Computed values

Zr3O (space group P6322) (at 5 GPa) was studied in DFT-r2SCAN, where its volumetric change equals -3.284 %.
Within r²SCAN+rVV10, rhombohedral Ga4BN4As (space group R3m) (at 2 GPa) is found to have a volumetric change of -2.496 %.
rhombohedral Co4PtRh3 (space group R3m) (at 10 GPa) was studied in DFT-r2SCAN, where its volumetric change equals -4.142 %.
NiAs-type IrSn (space group P6_3/mmc) (at 6 GPa) was studied in DFT-r2SCAN, where its volumetric change equals -3.197 %.